Within r²SCAN, AuAgNi (P4/nmm) is found to have a first-neighbor distance r(Ni–Ni) of 2.39 Å, a Ni–Au nearest-neighbor distance of 2.66 Å and a first-neighbor distance r(Ag–Ag) of 2.88 Å.
ZnNbTiHf (P4mm) was studied in r²SCAN, where its Ti–Zn nearest-neighbor distance equals 2.79 Å, its Ti–Nb nearest-neighbor distance equals 2.80 Å and its Hf–Zn nearest-neighbor distance equals 2.91 Å.
AuKCl2 (R-3m) was studied in r²SCAN+rVV10, where its Au–Cl nearest-neighbor distance equals 2.29 Å and its K–Cl nearest-neighbor distance equals 3.06 Å.
Co2HfSc (P4/mmm) was studied in r²SCAN, where its Hf–Co nearest-neighbor distance equals 2.70 Å and its Sc–Co nearest-neighbor distance equals 2.77 Å.
Y2NiOs3 (R-3m) was studied in r²SCAN, where its first-neighbor distance r(Os–Os) equals 2.61 Å, its Ni–Os nearest-neighbor distance equals 2.66 Å and its Y–Ni nearest-neighbor distance equals 3.07 Å.
Within r²SCAN, La2RuAg (P4/mmm) is found to have a La–Ru nearest-neighbor distance of 3.06 Å and a La–Ag nearest-neighbor distance of 3.35 Å.
Pm2MgTiO6 (P21/c) was studied in r²SCAN, where its Ti–O nearest-neighbor distance equals 1.95 Å, its Mg–O nearest-neighbor distance equals 2.06 Å and its Pm–O nearest-neighbor distance equals 2.33 Å.
Al2Ni4Zr3 (C2/m) was studied in r²SCAN, where its Ni–Al nearest-neighbor distance equals 2.39 Å, its first-neighbor distance r(Ni–Ni) equals 2.43 Å and its Zr–Ni nearest-neighbor distance equals 2.53 Å.